trigonal MoB3P5 in P3m1 | DFT-r2SCAN | E_form -0.47 eV per atom